rhombohedral As₄Ga₇P₂Sb (R3m, #160), cell parameters taken from In₇P₂As₄Sb by r²SCAN => ⟨dNN⟩ 2.608 Å, mean bond length between the Ga site and its 4 nearest neighbours 2.650 Å
hexagonal La2O3 (P-3m1) by HLE16 (remark: doubtful) => calculated minimum vertical band gap 2.317 eV [experiment: La2O3 (C-form, Ia-3): optical gap 5.6 eV (film, onset of strong absorption, UV absorption edge)]
MgSiO3 (Ibam) by GW (G₀W₀@r2SCAN) => calculated minimum vertical band gap 7.822 eV [experiment: MgSiO3 (enstatite, Pbca): band gap 8.8 eV (300 K, normal-incidence specular reflectance)]
cubic ordered Mg₀.₇₅Zn₀.₂₅Te (P-43m, #215), biaxial ε∥ = +1.5%, (111) plane by GGA-PBEsol => static relative permittivity 9.0